TaCo3 (space group #139) was studied in r²SCAN, where its a-axis length equals 3.608 Å and its length of lattice vector c equals 7.434 Å.